LiTl2AlCl6 (Fm-3m) / r²SCAN / energy separation ΔE to the next valence band: 0.00 eV
Ta₂NbB₄ (Immm) / r²SCAN / unscreened Drude plasma energy: 6.02 eV / smallest principal Drude plasma energy ħω_p: 5.60 eV / energy of the lowest-lying plasmon: 23.45 eV / plasmonic quality factor −ε1/ε2 at 633 nm: 0.09 / total solar absorptance of an opaque surface: 39 % / visible light transmittance of a 10 nm film: 25 %
Zr3IrS (Cmcm) / r²SCAN / reflectivity at 450 nm: 45 % / reflectivity at 550 nm: 54 % / reflectivity at 633 nm: 58 % / reflectivity at 650 nm: 58 %
Sc₅AuAl₄ (P4/mmm) / r²SCAN / interband imaginary permittivity ε″ at 0.5 eV: 37 / interband imaginary permittivity ε″ at 0.75 eV: 35 / interband imaginary permittivity ε″ at 1 eV: 28 / interband imaginary permittivity ε″ at 1.25 eV: 28 / interband imaginary permittivity ε″ at 1.5 eV: 31 / interband imaginary permittivity ε″ at 2 eV: 23
V₂MnFe (P4/mmm) / r²SCAN / density of states at the Fermi energy: 0.40 per eV per atom
KCoIrCl₆ (C2) / r²SCAN+U+rVV10 / hole effective mass at 7° from the a axis: 4.2 m_0 / b-axis hole effective mass: 6.1 m_0 / hole effective mass at 7 degrees from the direction perpendicular to the ab plane: 7.0 m_0
GdRhBr₆ (C2) / r²SCAN+rVV10 / distance between the nearest rhodium and bromine atoms: 2.51 angstrom / distance between the nearest gadolinium and bromine atoms: 2.81 angstrom
Ta₂Ni₃Si (P6₃/mmc) / r²SCAN / magnetic moment: 0.48 μB per atom
SrRuSi₃ (I4mm) / r²SCAN / interband imaginary permittivity ε″ at 0.5 eV: 111 / interband imaginary permittivity ε″ at 0.75 eV: 65 / interband imaginary permittivity ε″ at 1 eV: 31 / interband imaginary permittivity ε″ at 1.25 eV: 28 / interband imaginary permittivity ε″ at 1.5 eV: 33 / interband imaginary permittivity ε″ at 2 eV: 15
La₃Rh₆Bi₅ (Pmmn) / r²SCAN / ρ × λ (worst axis): 39.9 ×10⁻¹⁶ Ω m²
nickel germanide (NiGe) (P6/mmm) / r²SCAN / width of the photon-energy range with hyperbolic dispersion: 0.00 eV / average interband ε₂ between 800 and 2500 nm: 35
Li₂AgBi₃Se₆ (C2/m) / r²SCAN shifted to the HSE06 gap + spin-orbit coupling / index of refraction for b-polarized light (589 nm): 4.71 / index of refraction at 589 nm for light polarized 42° from the c-axis: 4.87 / 589 nm refractive index along an indicatrix axis inclined at 29° to a: 5.14
RhIrPdPt (R3m) / r²SCAN / enthalpy of formation: 0.02 eV/atom
La₅Ir₂Cu (I4/mcm) / r²SCAN / average volume of lanthanum atoms by Bader partitioning: 26.0 Å³ / average volume of iridium atoms by Bader partitioning: 29.9 Å³ / average volume of copper atoms by Bader partitioning: 32.6 Å³
Sc₄AsTe₂Se (P2/m) / r²SCAN / interband imaginary permittivity ε″ at 3 eV: 6.1 / interband imaginary permittivity ε″ at 5 eV: 8.7
Mg₂AlSbO₆ (R3) / r²SCAN shifted to the HSE06 gap / long-wavelength refractive index: 1.80 / ε∞: 3.23 / real part of the complex refractive index at 589 nm: 1.82 / long-wavelength Δn: 0.007 / Δn(589 nm): 0.007 / Abbe number Vd: 52
Ba₂Al₂O₅ (Imma) / r²SCAN / average net Bader charge per Ba atom: 1.53 e / average net Bader charge per Al atom: 2.55 e / average net Bader charge per O atom: -1.63 e
LaAuGe₃ (I4mm) / r²SCAN / width of the photon-energy range with hyperbolic dispersion: 0.00 eV / average interband ε₂ between 800 and 2500 nm: 36
PtRh₅Te₈ (F-43m) / r²SCAN / ħω_p: 2.25 eV / rms Fermi velocity ⟨v_F²⟩^(1/2): 2.80 ×10⁵ m/s / ρ·λ: 32.5 ×10⁻¹⁶ Ω m²
CsZn₃F₉ (P6/mmm) / r²SCAN / average volume of cesium atoms by Bader partitioning: 33.5 Å³ / average volume of zinc atoms by Bader partitioning: 7.5 Å³ / average volume of fluorine atoms by Bader partitioning: 14.1 Å³
La10In3Te3 (P-62m) / r²SCAN / d ln M/d ln V: 1.23 / bulk modulus B: 47.2 GPa
BaSe2 (I4/mmm) / r²SCAN+rVV10 shifted to the HSE06 gap / n(E ⊥ c) at 589 nm: 2.53 / nc(589 nm): 2.90
SrLaPdAg (Amm2) / r²SCAN / ρ × λ (worst axis): 19.3 ×10⁻¹⁶ Ω m²
CoAg₃Zn₄ (P4/mmm) / r²SCAN / density of states at the Fermi energy: 0.25 per eV per atom
USnBr₆ (P-1) / r²SCAN+rVV10 / elastic stiffness C24: 0.4 GPa / elastic stiffness C25: -0.2 GPa / elastic stiffness C26: -0.1 GPa / elastic stiffness C34: -0.1 GPa / elastic stiffness C35: -0.4 GPa / elastic stiffness C36: 0.6 GPa
Cs₃Ge₂BO₇ (C2/c) / r²SCAN / distance between the nearest boron and oxygen atoms: 1.48 angstrom / distance between the nearest germanium and oxygen atoms: 1.71 angstrom / distance between the nearest cesium and oxygen atoms: 3.01 angstrom
CaAgBiTe₃ (P2₁/m) / r²SCAN+rVV10 / nearest-neighbour spacing d(Ag–Ag): 2.84 angstrom / distance between the nearest silver and tellurium atoms: 2.89 angstrom / distance between the nearest bismuth and tellurium atoms: 3.09 angstrom / distance between the nearest calcium and tellurium atoms: 3.24 angstrom
K₆MnTe₄ (P6₃mc) / r²SCAN+rVV10 / average volume of potassium atoms by Bader partitioning: 24.0 Å³ / average volume of manganese atoms by Bader partitioning: 16.9 Å³ / average volume of tellurium atoms by Bader partitioning: 61.2 Å³
Sc2Zr2BiAs (I4mm) / r²SCAN / unscreened Drude plasma energy: 3.24 eV / smallest principal Drude plasma energy ħω_p: 2.30 eV / energy of the lowest-lying plasmon: 16.70 eV / total solar absorptance of an opaque surface: 47 % / visible light transmittance of a 10 nm film: 33 % / width of the photon-energy range with hyperbolic dispersion: 0.00 eV
ZrCuIn (Cmcm) / r²SCAN / ρ × λ (worst axis): 27.4 ×10⁻¹⁶ Ω m²
Y8MgNi2Al (Imm2) / r²SCAN / elastic stiffness C44: 26.7 GPa / elastic stiffness C55: 25.2 GPa / elastic stiffness C66: 21.5 GPa
MnO(PO₄) (C2/c) / r²SCAN+U / elastic stiffness C46: 4.9 GPa